Relaxed structures from a DFT study of the aqueous cleavage of the Ga-O bond of Ga(OH)2(H2O)-OGa(OH)2(H2O) (a cluster model of Ga2O3) by H2PO4⁻; 3 further explicit waters

They can include metastable forms and fragments. Learned potentials proposed many of the starting structures.

The products' complex (2 Ga, 16 H, 14 O and 1 P atoms, charge -1, singlet), relaxed in B3LYP-D4 in a continuum of water:
33
pbc="F F F"
O 2.199 0.294 -4.321
Ga 1.201 0.743 -2.844
O 1.42 -0.6 -1.484
O -0.59 0.8 -3.322
O 1.725 2.264 -1.919
Ga 0.377 0.911 1.519
O 0.092 2 2.989
O 2.009 0.253 0.864
O 0.073 -0.789 2.665
O -2.967 -1.093 0.509
P -1.817 -0.563 -0.31
O -2.441 0.065 -1.64
O -0.79 -1.622 -0.725
O -1.107 0.633 0.393
O 0.824 2.658 0.469
O 0.533 -2.951 1.167
O -2.551 -0.937 3.136
H 3.147 0.274 -4.12
H 1.747 -0.241 -0.58
H -0.745 0.383 -4.183
H 1.698 3.063 -2.467
H -0.159 1.474 3.761
H 2.307 -0.521 1.363
H 0.281 -1.634 2.174
H -0.889 -0.868 2.929
H -1.733 0.356 -2.304
H 0.531 -1.055 -1.243
H 0.065 3.259 0.41
H 1.149 2.516 -0.483
H -0.003 -2.548 0.429
H 0.033 -3.731 1.453
H -2.838 -1.768 3.545
H -2.78 -1.024 2.167
